Calculations on the (210) surface of antiperovskite Ca3SnO [Pm-3m] (ending in half a plane of CaSn over Ca2O) with r2SCAN meta-GGA yield an outward displacement of the outermost Ca atoms relative to the slab centre of -0.29 Å and an outward displacement of the outermost Sn atoms relative to the slab centre of -0.19 Å.
With r2SCAN+U, we obtain for the (102̄) surface of K₆Co₂O₇ (potassium cobalt oxide) [P2₁/c, #14] (O termination above K) an outward displacement of the outermost O atoms relative to the slab centre of -0.01 Å.
Calculations on a C₁₈H₃₆La₂O₁₈S₆(11̄1) slab [P1̄, #2] (HO (out of CH₃O₂S) termination above 2 H, C, CH, O, HOS, CO, CH₂OS (out of CH₃O₂S) and H) with r2SCAN+rVV10 yield an outward displacement of the outermost H atoms relative to the slab centre of 0.03 Å and an outward displacement of the outermost O atoms relative to the slab centre of -0.59 Å.
With r2SCAN+U, we obtain for the (101̄0) surface of SrZnNiF₆ (strontium zinc nickel fluoride) [P3̄1c, #163] (4 F termination above ZnNi) an outward displacement of the outermost F atoms relative to the slab centre of 0.02 Å.
Calculations on a titanium monoxide(101̄0) slab [P6̄2m, #189] (O termination above Ti) with r2SCAN meta-GGA yield an outward displacement of the outermost O atoms relative to the slab centre of 0.10 Å.
With r2SCAN+rVV10, we obtain for the (001) surface of Ba₈PdO₂ (barium palladium oxide) [C2/m, #12] (O termination above Ba) an outward displacement of the outermost O atoms relative to the slab centre of -1.67 Å.
Calculations on the (101) surface of ErCoSi (erbium cobalt silicide) [Pnma, #62] (Er termination above ErSi) with r2SCAN meta-GGA yield an outward displacement of the outermost Er atoms relative to the slab centre of -0.07 Å.
With r2SCAN+U, we obtain for a thortveitite-type manganese pyrovanadate(010) slab (Mn termination above 2 O) an outward displacement of the outermost Mn atoms relative to the slab centre of -0.25 Å.
With r2SCAN meta-GGA, we obtain for a half-Heusler PtSnTi(100) slab [F4̄3m, #216] (half a layer of Pt termination above TiSn) an outward displacement of the outermost Pt atoms relative to the slab centre of -0.35 Å.
Calculations on the (100) surface of Ti4Ge3Si [P21/m] (ending in 2 Ti over 2 Ge) with r2SCAN meta-GGA yield an outward displacement of the outermost Ti atoms relative to the slab centre of -0.23 Å.
Calculations on an AsTe(110) slab [Fm3̄m, #225] (half a layer of AsTe termination above AsTe) with r2SCAN+rVV10 yield an outward displacement of the outermost As atoms relative to the slab centre of -0.29 Å and an outward displacement of the outermost Te atoms relative to the slab centre of -0.19 Å.
Calculations on the (100) surface of Ba₃V₄O₁₃ (barium vanadium oxide) [C2/c, #15] (Ba termination above 2 O) with r2SCAN meta-GGA yield an outward displacement of the outermost Ba atoms relative to the slab centre of -0.34 Å.
Calculations on an intermetallic ErZn₂(001) slab [Imma, #74] (2 Zn termination above Er) with r2SCAN meta-GGA yield an outward displacement of the outermost Zn atoms relative to the slab centre of -0.12 Å.
Calculations on the (001) surface of Mg₅Pd₆Si (magnesium palladium silicide) [Cmmm, #65] (half a layer of Mg termination above 3 Pd) with r2SCAN meta-GGA yield an outward displacement of the outermost Mg atoms relative to the slab centre of -0.16 Å.
Calculations on the (11-1) surface of LiSr2Al(CN2)4 [C2/c] (ending in LiAl over 3 N) with r2SCAN meta-GGA yield an outward displacement of the outermost Li atoms relative to the slab centre of -0.29 Å and an outward displacement of the outermost Al atoms relative to the slab centre of -0.95 Å.
With r2SCAN meta-GGA, we obtain for a L12 Ni₃Pt(110) slab [Pm3̄m, #221] (half a layer of Ni termination above NiPt) an outward displacement of the outermost Ni atoms relative to the slab centre of -0.23 Å.
With r2SCAN+rVV10, we obtain for a C₈H₁₄N₂O₉Sr(100) slab [C2/c, #15] (half a layer of SrO termination above H) an outward displacement of the outermost Sr atoms relative to the slab centre of -0.47 Å and an outward displacement of the outermost O atoms relative to the slab centre of 0.39 Å.
With r2SCAN meta-GGA, we obtain for the (101̄0) surface of EuZnSi (europium zinc silicide) [P6₃/mmc, #194] (half a layer of Eu termination above ZnSi) an outward displacement of the outermost Eu atoms relative to the slab centre of 0.10 Å.
With r2SCAN meta-GGA, we obtain for a nickel germanide(010) slab [C2/m, #12] (NiGe termination above NiGe) an outward displacement of the outermost Ni atoms relative to the slab centre of -0.13 Å and an outward displacement of the outermost Ge atoms relative to the slab centre of 0.12 Å.
With r2SCAN meta-GGA, we obtain for a tin disulfide(210) slab [Fd3̄m, #227] (0.5 S (out of SnS₂) termination above SnS₁.₅ (out of SnS₂) and SnS₂) an outward displacement of the outermost S atoms relative to the slab centre of 0.08 Å.
Calculations on the (010) surface of SnP4O11 [Cmce] (ending in Sn over 2 O) with r2SCAN meta-GGA yield an outward displacement of the outermost Sn atoms relative to the slab centre of -0.43 Å.
With r2SCAN+rVV10, we obtain for the (101̄) surface of Al₂Te₅ (aluminum telluride) [C2/m, #12] (half a layer of Te termination above Te and Te) an outward displacement of the outermost Te atoms relative to the slab centre of -0.53 Å.
With r2SCAN meta-GGA, we obtain for the (001) surface of beta-BaZn2As2 [I4/mmm] (ending in half a plane of Ba over As) an outward displacement of the outermost Ba atoms relative to the slab centre of -0.66 Å.
Calculations on the (110) surface of Gd4GeO8 [Pnma] (ending in Gd over O, O, O, 2 O, Gd, GdO, Ge, GdO, O, O, GdO, Ge, GdO, Gd, 2 O, O, O, O, Gd, Gd, O, O, O, 2 O and Gd) with r2SCAN meta-GGA yield an outward displacement of the outermost Gd atoms relative to the slab centre of -0.12 Å.